First-principles data

With TASK, we obtain for La<sub>2</sub>W<sub>2</sub>O<sub>9</sub> (lanthanum tungsten oxide) (P-1) a computed widest band gap in the vicinity of the Fermi level of 4.080 eV and a computed energy gap between occupied and unoccupied states of 4.080 eV.
With HSE06 hybrid DFT, we obtain for a B-for-Si substitution in gittinsite (CaZrSi<sub>2</sub>O<sub>7</sub>) (1 of 6 replaced) a computed widest band gap in the vicinity of the Fermi level of 3.800 eV, a computed energy gap between occupied and unoccupied states of 2.457 eV, a total spin moment m<sub>s</sub> of the cell of 1 Bohr magnetons and a highest spin magnetic moment among all atomic sites of 0.676 Bohr magnetons.
With DD-r²SCANH, we obtain for Fe substituting for Ge (site 3 of 3) in CaGeO3 wollastonite (P-1) (1 in 6) a computed widest band gap in the vicinity of the Fermi level of 4.075 eV, a computed energy gap between occupied and unoccupied states of 4.075 eV, a total spin moment m<sub>s</sub> of the cell of 4 Bohr magnetons and a highest spin magnetic moment among all atomic sites of 3.371 Bohr magnetons.
With HSE06 hybrid DFT, we obtain for a P-for-Se substitution (site 1 of 2) in BaGa<sub>2</sub>Se<sub>4</sub> (barium gallium selenide) (Cccm) (1 of 16 replaced) a computed widest band gap in the vicinity of the Fermi level of 1.081 eV, a computed energy gap between occupied and unoccupied states of 1.013 eV, a total spin moment m<sub>s</sub> of the cell of 1 Bohr magnetons and a highest spin magnetic moment among all atomic sites of 0.341 Bohr magnetons.
With r2SCAN meta-GGA, we obtain for a Cl atom occupying an O lattice site (site 4 of 6) in Ca2LaRuO6 (Pc) (1 out of 24) (remark: not the ground state) a computed widest band gap in the vicinity of the Fermi level of 0.506 eV and a computed energy gap between occupied and unoccupied states of 0.036 eV.
With r²SCAN+SOC, we obtain for a Si-for-Mg substitution in zinc-blende magnesium selenide (x_Si = 3.7%) a computed widest band gap in the vicinity of the Fermi level of 1.457 eV and a computed energy gap between occupied and unoccupied states of 1.457 eV. As measured, undoped MgSe (zincblende, F-43m) has a band gap of 4.0 eV.
With B3PW91, we obtain for Bi1 Br6 Cs1 Ge1 (P312) a computed widest band gap in the vicinity of the Fermi level of 3.982 eV and a computed energy gap between occupied and unoccupied states of 3.982 eV.
With HSE06 hybrid DFT, we obtain for a S-for-O substitution in 3R-copper aluminum dioxide (1 of 14 replaced) a computed widest band gap in the vicinity of the Fermi level of 3.361 eV and a computed energy gap between occupied and unoccupied states of 3.361 eV.